IGZO (R3m, No. 160), As_i center, ordered model, charge +3 by r2SCAN meta-GGA (remark: rough, as an atom is too loosely held to be harmonic) -> force constant k of the As–O stretch (3 nearest O atoms) 13.2 eV/Å², force constant k of the As–Zn stretch (3 nearest Zn atoms) 5.1 eV/Å²